Rb2TeO2F4 (I4/m), -1.5% uniaxial strain along [100]; DFT-HSE06; computed band-gap energy: 5.38 eV
tetragonal W8Pt (I4/mmm, No. 139), external pressure of 16 GPa; DFT-r2SCAN; computed band-gap energy: 0.00 eV